DFT results

Q: What does PET-OMat-S (machine-learned potential) give for InAlN$_{2}$ (P3m1) (+1.5% uniaxial strain along [1-100])?
A: The volume per atom is 13.4 Å³ per atom.